Simulation summary

Task: estimate the GLLB-SC result for S in P3221.
Answer: harmonic mean of the directional hole effective masses 1.844 m_e